Compound  Symmetry  System  Method  Result
ScGeSbO6  P-31c  -  r²SCAN  volume per atom 11.1 Å3/atom
BaTh2Si6  P6/mmm  (0001) surface  r2SCAN+rVV10  electron work function 2.17 eV
ZrCrO5  P4/n  -  HSE06  theoretical band gap 2.19 eV
RhTeCl  P-3m1  -  vdW-DF-cx  volume per atom 22.7 Å3/atom
CuLaSe2  P21/c  interstitial H  the study of a defect (r2SCAN, against HSE06's band edges)  ΔE_f of the defect at midgap under optimal growth conditions for its formation 1.54 eV
full-Heusler TiFe2Si  -  -  r2SCAN+rVV10  formation enthalpy -0.55 eV atom⁻¹
Tb3Al6C6H2  R-3m  face: (1 1 6)  r²SCAN  surface area fraction of the dominant form on the equilibrium crystal shape 47 %; elongation of the equilibrium morphology 1
Al2SeS  R3m  -  optB88-vdW  mass density 2.89 g/cm³